[DFT (r2SCAN)] Ag2CdGeS4 (space group #33) (remark: signs depend on the cell's orientation): r33^ion = 1.80 pm/V, r13^ion = -1.27 pm/V, r23^ion = -1.22 pm/V, r51^ion = -0.93 pm/V, r42^ion = -0.94 pm/V